Simulation summary

Crystal & Space group & System & Theory & Result \\
\hline
W2Mo2S7Se & Pm & - & PET-OMAD-S+D3(BJ) (machine-learned potential) & polycrystalline shear modulus in the Voigt-Reuss-Hill approximation 51.03 GPa; Hill Young's modulus E$_H$ 125.9 GPa; Hill-averaged Poisson ratio 0.234 \\
Cd$_6$S$_3$SeTe$_2$ & P3m1 & - & Stillinger-Weber (force field) & polycrystalline shear modulus in the Voigt-Reuss-Hill approximation 28.67 GPa; Hill Young's modulus E$_H$ 72.50 GPa; elastic stiffness coefficient c$_{11}$ 87.70 GPa; elastic stiffness coefficient c$_{12}$ 32.24 GPa; elastic stiffness coefficient c$_{13}$ 30.57 GPa; elastic stiffness coefficient c$_{33}$ 99.95 GPa \\
Ga$_4$PBiSb$_2$ & I-4 & - & PET-OMat-S (machine-learned potential) & polycrystalline shear modulus in the Voigt-Reuss-Hill approximation 29.14 GPa; Hill Young's modulus E$_H$ 72.30 GPa; elastic stiffness coefficient c$_{11}$ 74.01 GPa; elastic stiffness coefficient c$_{12}$ 33.60 GPa; elastic stiffness coefficient c$_{13}$ 32.61 GPa; elastic stiffness coefficient c$_{33}$ 72.68 GPa \\
Fe$_3$Co$_2$Ni & P4/mmm & - & EAM (force field) & polycrystalline shear modulus in the Voigt-Reuss-Hill approximation 58.99 GPa; Hill Young's modulus E$_H$ 158.2 GPa; elastic stiffness coefficient c$_{11}$ 191.4 GPa; elastic stiffness coefficient c$_{12}$ 153.6 GPa; elastic stiffness coefficient c$_{13}$ 153.7 GPa; elastic stiffness coefficient c$_{33}$ 191.7 GPa \\
KLaHf$_2$Se$_6$ & P4/mmm & - & MACE-MPA-0 (machine-learned potential) & polycrystalline shear modulus in the Voigt-Reuss-Hill approximation 23.69 GPa; Hill Young's modulus E$_H$ 62.57 GPa; elastic stiffness coefficient c$_{11}$ 103.5 GPa; elastic stiffness coefficient c$_{12}$ 31.35 GPa; elastic stiffness coefficient c$_{13}$ 34.11 GPa; elastic stiffness coefficient c$_{33}$ 118.3 GPa \\
Ag$_3$Au$_3$Sn$_2$ & P-6m2 & - & MACE-MPA-0 (machine-learned potential) & polycrystalline shear modulus in the Voigt-Reuss-Hill approximation 11.81 GPa; Hill Young's modulus E$_H$ 33.67 GPa; elastic stiffness coefficient c$_{11}$ 85.90 GPa; elastic stiffness coefficient c$_{12}$ 67.18 GPa; elastic stiffness coefficient c$_{13}$ 67.76 GPa; elastic stiffness coefficient c$_{33}$ 95.64 GPa \\
chalcopyrite silver aluminum ditelluride & - & - & PET-OMAD-S (machine-learned potential) & polycrystalline shear modulus in the Voigt-Reuss-Hill approximation 16.35 GPa; Hill Young's modulus E$_H$ 43.99 GPa; elastic stiffness coefficient c$_{11}$ 62.77 GPa; elastic stiffness coefficient c$_{12}$ 40.73 GPa; elastic stiffness coefficient c$_{13}$ 40.57 GPa; elastic stiffness coefficient c$_{33}$ 58.29 GPa \\
Zr$_2$NbGe$_6$ & C222 & - & PET-OMat-S (machine-learned potential) & polycrystalline shear modulus in the Voigt-Reuss-Hill approximation 79.08 GPa; Hill Young's modulus E$_H$ 194.1 GPa; Hill-averaged Poisson ratio 0.227; polycrystalline longitudinal sound velocity 5.501 km s⁻¹; speed of sound (shear waves, polycrystal) 3.268 km s⁻¹; Θ$_D$ (elastic) 413.2 K \\
Ta2RuNiSi2 & R-3m & - & PET-OMat-S (machine-learned potential) & polycrystalline shear modulus in the Voigt-Reuss-Hill approximation 50.47 GPa; Hill Young's modulus E$_H$ 137.0 GPa; elastic stiffness coefficient c$_{11}$ 202.4 GPa; elastic stiffness coefficient c$_{12}$ 125.5 GPa; elastic stiffness coefficient c$_{13}$ 129.2 GPa; elastic stiffness coefficient c$_{33}$ 284.8 GPa \\
Sc$_5$GaN$_6$ & P2/m & - & SevenNet-l3i5+D3(BJ) (machine-learned potential) & polycrystalline shear modulus in the Voigt-Reuss-Hill approximation 127.6 GPa; Hill Young's modulus E$_H$ 318.3 GPa \\
ThMoB4 & Cmmm & - & SevenNet-0 (machine-learned potential) & polycrystalline shear modulus in the Voigt-Reuss-Hill approximation 76.37 GPa; Hill Young's modulus E$_H$ 203.0 GPa; Hill-averaged Poisson ratio 0.329; polycrystalline longitudinal sound velocity 5.774 km s⁻¹; speed of sound (shear waves, polycrystal) 2.915 km s⁻¹; Θ$_D$ (elastic) 431.9 K \\
Ba2ZrSnO6 & P4/mmm & at 8 GPa & LDA & polycrystalline shear modulus in the Voigt-Reuss-Hill approximation 114.2 GPa; Hill Young's modulus E$_H$ 289.2 GPa; elastic stiffness coefficient c$_{11}$ 395.5 GPa; elastic stiffness coefficient c$_{12}$ 108.2 GPa; elastic stiffness coefficient c$_{13}$ 112.6 GPa \\